Computed values

- Al5 Au4 Zn3 (P-42m, tetragonal), neutral Au on the Zn site ($\mathrm{Au_{Zn}}$) (next to 2 Al, 4 Au and 4 Zn), cell size N$_{atoms}$ = 24: DFT (PBE) mean outward shift of the defect site's first shell of neighbours 0.010 Å, largest shift of a host atom 0.081 Å
- LaYO$_3$ (lanthanum yttriate) (P3m1, trigonal), (11-20)-oriented surface, 7.6 Å thick: DFT (PBE) mean distance to the nearest neighbour 2.225 Å, distance between the film's outermost nuclei 5.987 Å, shortest distance between two atoms 2.154 Å
- C3 Ge3 Si2(11-20) slab (P3m1, trigonal), 6.6 Å thick: DFT (PBE) surface energy 0.8 J/m²
- Ga1 In1 N2 (Cm, monoclinic), P-on-N substitution ($\mathrm{P_{N}}$) (site 6 of 6), 1 in every 18 substituted: r2SCAN meta-GGA lattice constant a 12.47 Å, lattice constant b 3.401 Å, lattice constant c 8.105 Å, mean distance from the doped site to its 4 nearest neighbours 2.321 Å, change in volume per atom 3.345 %